DFT results

compound & space group & system & functional & remark & result \\
\hline
pristine (0001) facet of alpha-Al$_{2}$O$_{3}$ & - & gain peak (mostly the rock of CH3 bonded to N; the lower in wavenumber of 2 such) in the infrared difference spectrum (after less before, reacting groups only, field normal to the surface, 20 cm-1 line width) of the step SiMe3(NMe2) → SiMe3* + NMe2*, simulation cell of 1.4 nm² & r²SCAN+rVV10 & not checked against measurements; the product may have lower forms & infrared intensity gained (per cell, as that of one line of the same height) 4.0 km/mol \\
Si–N bond cleavage in Si(OH)$_{3}$-NHSiF$_{3}$ (silicon nitride cluster model) via acid hydrolysis with aqueous H$_{3}$O⁺ & - & 3 additional explicit H₂O, etchant at 1 mol L⁻¹, associative reaction path & LC-ωPBE-D3(BJ)/SMD//B3LYP-D4 & this method missed its lab check; probably too high, as the hydronium must stay beside the bond; ωB97M-V's Si-N barriers are far below those from measured etch rates & Gibbs energy barrier at 25 °C (largest rise from the reactants or any minimum reached first) 86.6 kJ/mol; log10 of the Eyring rate per bond in s⁻¹ (25 °C, 1 mol/L of etchant) -2.4 \\
fluorite calcium fluoride & - & $\mathrm{N_{F}}$ & r²SCAN with HSE06 band edges & the host's gap may be too narrow & transition level above valence band (+2/+1) 2.11 eV; transition level below conduction band (+2/+1) 7.33 eV; transition level above valence band (+1/0) 3.18 eV; transition level below conduction band (+1/0) 6.26 eV; transition level above valence band (0/-1) 5.67 eV; transition level below conduction band (0/-1) 3.77 eV \\
zinc-blende silicon carbide & - & $\mathrm{Vac_{Si}}$–$\mathrm{Vac_{C}}$ center, ground-state structure at each charge state q & HSE06 & not checked against measurements & lowest principal value of the elastic dipole (positive if it expands the crystal) (charge +1, Fermi level at the valence band top) -4.3 eV; middle principal value of the elastic dipole (positive if it expands the crystal) (charge +1, Fermi level at the valence band top) -1.6 eV; highest principal value of the elastic dipole (positive if it expands the crystal) (charge +1, Fermi level at the valence band top) 7.4 eV \\
TiN(111), with a full layer of O in the places of the next N, and H on one O in three & - & Si atom (in C3H9Si; bonded to 3 C, and to O of the surface) of the adsorbed product of the step O-H* + SiMe3(NMe2) → O-SiMe3* + HNMe2, coverage 1.08 per nm² & r²SCAN ΔSCF on r²SCAN+rVV10 geometries & its lab check passed, but had no case like this; an idealized termination; the product may have lower forms; the hole is probably overscreened in this small cell & core-level Si 2p3/2 binding energy (from the Fermi level, calibrated to one measured line) 101.23 eV \\
fluorinated silica glass (SiOF) at 7 at.% F (simulated as Si$_{36}$F$_{8}$O$_{68}$) & - & one H2 molecule, site of lowest insertion energy in one supercell, nearest atom of the unperturbed glass 2.77 Å from its center, tightest contact H–F 2.61 Å, thermal motion neglected & r²SCAN+rVV10 & the glass is a bond-switching model & harmonic wavenumber of the guest with the glass held still (highest mode) 4370 cm-1; harmonic wavenumber of the guest with the glass held still (2nd highest mode) 300 cm-1; harmonic wavenumber of the guest with the glass held still (3rd highest mode) 250 cm-1; harmonic wavenumber of the guest with the glass held still (4th highest mode) 220 cm-1; harmonic wavenumber of the guest with the glass held still (5th highest mode) 180 cm-1; harmonic wavenumber of the guest with the glass held still (6th highest mode) 160 cm-1 \\
gaseous Pt(allyl)2 & - & name: bis(allyl)platinum & ωB97X-D3(BJ) & - & shortest Pt-C distance (center to ligand) 2.114 Å; longest Pt-C distance (center to ligand) 2.156 Å; allyl-Pt-allyl angle 178 degrees \\
otherwise clean Si(001)-(2×1) with all first-layer atoms being Ge & - & reaction BH* → B* + H* (decomposition of an adsorbed fragment; the group's H moves to a surface Ge atom that is three or more bonds from its site) bridging neighbouring atoms of two dimers in one row (Ge and Ge), surface supercell of 2.36 nm² & transition-state theory on RPBE//r²SCAN+rVV10 & r2SCAN+rVV10 missed its lab check on barriers; a lower path may exist; a spin crossing wasn't calculated; a state with two lone dangling bonds may have a lower, spin-polarized form; the reference surface relaxed to a lower form; the surface rearranged as it relaxed & log10 of the rate constant of crossing the barrier in s⁻¹ (400 °C) -4.1; log10 of the rate constant of crossing the barrier in s⁻¹ (600 °C) 0.0; log10 of the rate constant of crossing the barrier in s⁻¹ (800 °C) 2.5; log10 of the rate constant of crossing the barrier in s⁻¹ (1000 °C) 4.3 \\
gaseous RhCp(C4H6) & - & C4H6: butadiene & PBE0-D3(BJ) & - & dipole moment 0.81 D; HOMO energy -5.64 eV; calculated HOMO-LUMO gap 5.32 eV; zero-point energy 454.5 kJ/mol; standard entropy at 298 K 388 J/(mol K); harmonic wavenumber of the strongest infrared band 814 cm-1 \\
amorphous 1:2:1 indium-gallium-zinc oxide & - & 13 O atoms (those within 4 Å of the defect) at an O vacancy holding one H (charge +1; as H on metal; the missing O was bonded to 1 In, 1 Ga and 1 Zn; nearest metals Ga at 1.8 Å, In at 2.1 Å, Zn at 2.5 Å, Ga at 2.8 Å and Zn at 3.4 Å) & r2SCAN & not checked against measurements; a learned potential made the glass; without the cell's charged background, about 0.2 eV higher per unit of positive charge & mean initial-state O 1s binding-energy shift (relative to the same atoms without the defect) 0.19 eV \\
reaction Ru(Me-amd)2(CO)2* + O* → Ru(CH3NC(CH3)NCH2)(Me-amd)(CO)2* + OH* on Ru(10-15) & - & Me-amd: N,N'-dimethylacetamidinate & harmonic transition-state theory on RPBE//rev-vdW-DF2 & - & log10 of the forward rate constant in s⁻¹ (200 °C, per site at unit coverages) -6.8; log10 of the forward rate constant in s⁻¹ (300 °C, per site at unit coverages) -3.2; log10 of the forward rate constant in s⁻¹ (400 °C, per site at unit coverages) -0.8; log10 of the backward rate constant in s⁻¹ (300 °C, per site at unit coverages) -3.3 \\
a single Cu adatom on Ta(110) with Ir in a quarter of its top layer & - & - & transition-state theory on RPBE with r²SCAN+rVV10's prefactor & not checked against measurements; the added element's arrangement is assumed & rate per path of hopping in the easiest direction (25 °C) 380000 s⁻¹; rate per path of hopping in the easiest direction (100 °C) 8.6e+06 s⁻¹; rate per path of hopping in the easiest direction (250 °C) 2.9e+08 s⁻¹; rate per path of hopping in the easiest direction (400 °C) 2.1e+09 s⁻¹ \\
amorphous InGaZnO4 & - & In atom (with a share of the trapped electrons; neighbours O at 2.19, 2.23, 2.35 and 2.36 Å; nearest metal Zn at 2.69 Å; 3.23 Å from the defect) at interstitial H (charge -1; as a hydroxyl; nearest metals Ga at 2.5 Å, In at 2.6 Å, Zn at 2.8 Å, Zn at 2.9 Å and In at 3.1 Å) & LAK ΔSCF on r²SCAN geometries & not checked against measurements; a learned potential made the glass; it may ionize in a larger cell; metals trap two of the electrons, and in HSE06 such forms are almost never as stable as charge +1; without the cell's charged background, about 0.2 eV higher per unit of positive charge & core-level In 3d binding-energy shift (relative to its element's mean in the defect-free film) -0.52 eV \\
reactant complex of the gas-phase abstraction Ru(EtCp)(dmpd) + H → Ru(cyclo[C(CHCH3)CHCHCHCH])(dmpd) + H2 & - & doublet; dmpd: 2,4-dimethylpentadienyl & r²SCAN-D4//ωB97X-D3(BJ) & not checked against measurements & enthalpy at 298 K relative to the separated reactants -1.8 kJ/mol \\
reaction W((CH3)3CN)(N(CH3)2)* → W((CH3)3CN)* + N(CH3)2* on W(110) & - & - & r²SCAN+rVV10//rev-vdW-DF2 & the same calculation in rev-vdW-DF2 missed its lab check & activation barrier from the adsorbed reactant 1.31 eV \\
m-hafnia & - & $\mathrm{C_{i}}$, defect charge -1, electron spin 1/2, point symmetry ~C1 & PBEsol on HSE06 geometries & this charge is never the stable one & net spin on all the C atoms 0.54 electrons; net spin on all the Hf atoms 0.13 electrons; net spin on all the O atoms 0.34 electrons \\
β-silicon nitride & - & $\mathrm{Ti_{Si}}$, using elemental reference phases for the atomic chemical potentials & r²SCAN with HSE06 band edges & not checked against measurements & formation energy with Fermi level in mid gap 0.11 eV; most stable charge with Fermi level in mid gap 0.00 e \\
Al3Zr & Pm-3m & randomly placed Zr atoms on Al sites, 5.8 per 100 lattice sites, or 8% of the Al sites & LDA on PBEsol geometries & - & density of states at the Fermi level 0.43 states/(eV atom) \\
layered hexagonal polymorph of Al$_{0.75}$Sc$_{0.25}$N (kept unbuckled) with beryllium on 6.25% of the metal sites and 2.08% of the nitrogen sites vacant for charge balance & - & zero external stress, random alloy modelled by one Al$_{33}$Sc$_{12}$Be$_{3}$N$_{47}$ SQS & LDA & not checked against measurements & energy relative to the wurtzite phase 73.5 meV per formula unit \\
beta-gallium(III) oxide & C2/m & $\mathrm{K_{i}}$, under the most favourable growth conditions for the dopant, Δμ_K = -1.52 eV relative to the elemental phase & r²SCAN with HSE06 band edges + a hydrogenic model with r²SCAN's band mass & a lower state may be missing; not checked against measurements & formation energy with Fermi level at valence band top (charge 0) 6.57 eV \\
amorphous HfF4 & - & reaction Hf* + 4 F* + 2 pyridine(g) → Hf vacancy + HfF4(py)2(g) (py = pyridine) at a top Hf atom (originally bonded to 6 F), 1.39 nm² cell & RPBE//r²SCAN+rVV10 & not checked against measurements; one site of one small amorphous model & overall reaction energy per atom removed -0.46 eV \\
reaction 1/2 [IrCl3]2(g) + 1/2 SiH3CH3(g) → Ir(s) + 1/2 SiCl3CH3(g) + 3/2 HCl(g) & - & - & r²SCAN+rVV10//rev-vdW-DF2 & this method missed its lab check, putting depositions too far uphill & electronic reaction energy -3.39 eV; reaction free energy with each gas at 1 bar (200 °C) -3.98 eV; reaction free energy with each gas at 1 bar (300 °C) -4.10 eV; reaction free energy with each gas at 1 bar (400 °C) -4.21 eV \\
Hf$_{0.5}$Zr$_{0.5}$O$_{2}$ (polar orthorhombic Pca2₁) doped with Cd on 9.38% of the cation sublattice and charge-balanced by vacancies on 4.69% of O sites & - & at zero stress, single quasirandom Zr$_{15}$Hf$_{14}$Cd$_{3}$O$_{61}$ supercell without domain walls, tensor axes: 1 long axis, 3 along P (P = 0 in fluorite) & HSE06 & not checked against measurements; the polar phase is strongly distorted; a more distorted form of the stress-free polar phase is lower & piezoelectric constant e31 0.06 C/m²; piezoelectric constant e32 -0.86 C/m²; piezoelectric constant e15 0.54 C/m²; piezoelectric constant e24 1.05 C/m² \\
anatase-phase TiO$_{2}$ in which zirconium replaces 5 of the titanium atoms in 8 formula units & - & one SQS realization, zero-stress geometry, s.g. P2, axes in the parent anatase setting with a ≤ b & PBEsol & not checked against measurements; includes local shifts around the defects & mean polar displacement of Ti along a 0.004 Å; mean polar displacement of Ti along b 0.004 Å; mean polar displacement of Ti along c 0.000 Å; ionic polarization from formal charges 0.1 μC/cm² \\
gas-phase abstraction Ir(MeCp)(chd) + CH3 → Ir(cyclo[C(CH2)CHCHCHCH])(chd) + CH4 & - & chd: 1,3-cyclohexadiene & ωB97X-D3(BJ) & - & activation entropy at 298 K and 1 bar (from separated reactants, doublet path) -143.9 J/(mol K); zero-point contribution to the activation enthalpy (from separated reactants, doublet path) -2.4 kJ/mol \\
conversion of HF and Si(OH)(NH$_{2}$)$_{2}$(NHSiH$_{3}$) to SiH$_{3}$(NH$_{2}$) and SiF(OH)(NH$_{2}$)$_{2}$ in an aqueous medium & - & 1 molar in pure water, molecules treated as undissociated, explicit solvent omitted & LC-ωPBE-D3(BJ)/SMD//B3LYP-D4 & checked against only a few measurements; the continuum hydrates HF too weakly & Gibbs energy of reaction at 25 °C -78.6 kJ/mol \\
a-SiO$_{2}$ with 4.1 surface OH sites per nm² & - & band of the bend of OH bonded to Si (the highest in wavenumber of 4 such; one mode per cell) at the reacting site before the step O-H* + HfCl4 → O-HfCl3* + HCl, simulation cell of 1.5 nm² & r²SCAN+rVV10 & one small patch, and a learned potential made the glass & share of the named motion in the band 72 % \\
cyclo[CCCHCHCH]* → CHCHCCCH* on the Co/Si-terminated (100) surface of CoSi & - & - & rev-vdW-DF2 & the saddle has no imaginary mode on a rigid slab & C-C distance in the transition state (breaking bond) 2.25 Å; net Bader charge on the adsorbate in the transition state -2.11 e; zero-point correction to the forward barrier -0.10 eV \\
tetragonal Cu$_{2}$MgLa$_{2}$ & P4/mbm & r²SCAN geometry & r²SCAN with spin–orbit coupling + Boltzmann transport with a constant relaxation time & the same calculation in r2SCAN missed its lab check on Hall coefficients for a constant mean free path & ordinary weak-field Hall coefficient at 295 K (negative if electron-like) (field along a) -4.59 ×10⁻¹⁰ m³/C; ordinary weak-field Hall coefficient at 295 K (negative if electron-like) (field along c) -3.74 ×10⁻¹⁰ m³/C; ordinary weak-field Hall coefficient at 295 K (negative if electron-like) (averaged over directions) -4.31 ×10⁻¹⁰ m³/C \\
gas-phase dissociative ionization e⁻ + Sn(nBu)Cl2 → SnCl2 + nBu⁺ (rearranged) + 2 e⁻ & - & - & r²SCAN-D4//ωB97X-D3(BJ) & not checked against measurements & thermochemical threshold energy at 0 K 7.93 eV \\
gas-phase reaction [Ti(NHMe)4]2 → 2 Ti(NHMe)4 & - & - & a collision-limit estimate on r²SCAN-D4//PBE0-D3(BJ) & not checked against measurements & log10 of an upper bound on the high-pressure rate constant in s⁻¹ (200 °C) 12.1 \\
gas-phase reaction SiCl(CH3)3 + Si(OSiH3)3 → Si(CH3)3 + SiCl(OSiH3)3 & - & second reactant: a molecular model of an E′ centre, which is a threefold Si with an unpaired electron; surface modeled: silica & ωB97X-D3(BJ) & - & Si-Cl distance (reacting bond in the first reactant) 2.08 Å; Si-Cl Mayer bond order (reacting bond in the first reactant) 1.09; Hirshfeld charge on the Si in the first reactant 0.39 e \\